Calculated properties

r2SCAN molecular dynamics predicts that the recoil ejection of N from the surface of rearranged form of amorphous Si3N4 with F and NH (kick along the outward normal to the N atom, which has 3 N-Si bonds to the surface and lies 1.35 Å below the highest atom, 1.16 nm² cell at 0 K) (remark: not checked against measurements; a learned potential made the glass) has an outward kinetic energy left to the N once it has escaped (estimated after a recoil of 11.16 eV) of 0.22 eV and an outward kinetic energy left to the N once it has escaped (estimated after a recoil of 13.68 eV) of 3.23 eV.